Computed values

With r2SCAN+rVV10, we obtain for YBi3Se6 (yttrium bismuth selenide) (No. 11) a field gradient Vzz (Y) of -1.41 ×10²¹ V/m² and a field gradient's asymmetry (Y) of 0.87.
Calculations on CsTlSiSe3 (No. 2) with r2SCAN+rVV10 yield a field gradient Vzz (Si) of 2.29 ×10²¹ V/m² and a field gradient's asymmetry (Si) of 0.97.